Computed values

hexagonal GaN
functional: GFN1-xTB (tight binding)
bulk modulus K: 97 GPa
measured: bulk modulus 187 GPa (wurtzite, high-pressure X-ray diffraction)

Rb6ScAlO6 (Cm), at the lattice parameters of Rb6GaAlO6
functional: DFT-PBE
theoretical smallest direct gap: 2.664 eV

NbMo3N4 (P63mc), at 5 GPa
functional: PET-OMAD-S (machine-learned potential)
average volume per atom: 10 Å3/atom

ordered W0.5Mo0.5S2 (Pm)
functional: PBE+D3(BJ)
average volume per atom: 17 Å3/atom

ordered LiTa0.5Nb0.5O3 (R3), ε_[11-20] = -4.5%, uniaxial
functional: MACE-MPA-0 (machine-learned potential)
average volume per atom: 11 Å3/atom

MnFeCo2Ni4 (Pmm2), (001) in-plane biaxial strain of +1.5%
functional: DFT-PBEsol
lattice parameter along the a axis: 3.529 Å
lattice parameter b: 3.543 Å
lattice parameter c: 6.874 Å
calculated density: 8.952 g cm⁻³
average distance from each atom to its closest neighbor: 2.450 Å
shortest Ni–neighbor distance in the first coordination shell: 2.433 Å

RbKRhF6 (F-43m)
functional: DFT-PBE
remark: doubtful: it includes the strain energy of another functional's geometry
formation energy from the elements: -2.2 eV atom⁻¹

In2NI (P-6m2)
functional: r2SCAN+rVV10
average volume per atom: 28 Å3/atom